Calculated properties

According to HSE06, Sr$_2$BiGaS$_5$ (Cmc2$_1$, #36) has a calculated least direct gap of 2.63 eV, a calculated band gap with spin-orbit coupling of 2.15 eV and a calculated least direct gap with spin-orbit coupling of 2.47 eV. At the HSE06 level, Tl$_2$CuAsO$_4$ (P2$_1$, #4) shows a calculated least direct gap of 3.26 eV, a calculated band gap with spin-orbit coupling of 2.74 eV and a calculated least direct gap with spin-orbit coupling of 3.14 eV. According to HSE06, RbPbCo$_2$Cl$_8$ (R$\bar{3}$, #148) has a calculated least direct gap of 0.17 eV. At the HSE06 level, C$_{14}$H$_{10}$Br$_2$Cu$_2$N$_4$ (C2/c, #15) shows a calculated least direct gap of 1.71 eV and a calculated band gap with spin-orbit coupling of 1.70 eV. At the HSE06 level, Li$_2$CrV(PO$_4$)$_2$(OH)$_2$ (P$\bar{1}$, #2) shows a calculated least direct gap of 3.40 eV. At the HSE06 level, BaIn$_2$Si$_3$O$_{10}$ (P2$_1$/m, #11) shows a calculated least direct gap of 4.94 eV and a calculated band gap with spin-orbit coupling of 4.91 eV. According to HSE06, K$_4$NiO$_4$ (P4$_2$/nmc, #137) has a calculated least direct gap of 2.00 eV. At the HSE06 level, Lu$_3$Mg$_2$VS$_8$ (R$\bar{3}$m, #166) shows a calculated least direct gap of 2.14 eV. According to HSE06, HgP$_2$ (P2$_1$/c, #14) has a calculated least direct gap of 0.84 eV, a calculated band gap with spin-orbit coupling of 0.71 eV and a calculated least direct gap with spin-orbit coupling of 0.85 eV. At the HSE06 level, (CH$_3$NH$_3$)$_2$AgInBr$_6$ (P$\bar{3}$, #147) shows a calculated least direct gap of 3.42 eV and a calculated band gap with spin-orbit coupling of 3.36 eV. According to r2SCAN, Ba$_{11}$(CN$_2$)$_2$N$_6$ (P4$_2$/mnm, #136) has a calculated least direct gap of 1.06 eV. According to HSE06, RaIrCl$_6$ (C2/c, #15) has a calculated least direct gap of 1.32 eV. According to HSE06, K$_2$SnCl$_4$F$_2$ (C2/m, #12) has a calculated least direct gap of 4.69 eV, a calculated band gap with spin-orbit coupling of 4.69 eV and a calculated least direct gap with spin-orbit coupling of 4.69 eV. According to HSE06, AcS$_2$ (P2$_1$/c, #14) has a calculated least direct gap of 2.24 eV, a calculated band gap with spin-orbit coupling of 1.72 eV and a calculated least direct gap with spin-orbit coupling of 2.22 eV. According to HSE06, KNaCl$_2$ (R$\bar{3}$m, #166) has a calculated least direct gap of 6.54 eV and a calculated band gap with spin-orbit coupling of 6.50 eV. At the HSE06 level, MgH$_2$Se$_2$O$_8$ (P2$_1$/c, #14) shows a calculated least direct gap of 5.76 eV and a calculated band gap with spin-orbit coupling of 5.77 eV.